1. Y2Se3 (space group Fddd, No. 70), substitutional Mg on the Y site, 16g position, fractional coordinates 0.12, 0.12, 0.04, growth environment where the defect forms most readily: r2SCAN+rVV10 with HSE06 band edges (remark: further charges may be stable) midgap formation energy 0.61 eV